Computed values

When SrAs (P-62m) is calculated with HSE06 + SOC, the undoped electrical conductivity over relaxation time along the a axis at 300 K is 1.4e-05 ×10¹⁸ per Ω m s, the undoped electrical conductivity over relaxation time along the a axis at 600 K is 0.0077 ×10¹⁸ per Ω m s, the undoped electrical conductivity over relaxation time along the a axis at 900 K is 0.080 ×10¹⁸ per Ω m s, the undoped conductivity σ along lattice vector c divided by scattering time τ at 300 K is 8.4e-05 ×10¹⁸ per Ω m s, the undoped conductivity σ along lattice vector c divided by scattering time τ at 600 K is 0.051 ×10¹⁸ per Ω m s and the undoped conductivity σ along lattice vector c divided by scattering time τ at 900 K is 0.60 ×10¹⁸ per Ω m s.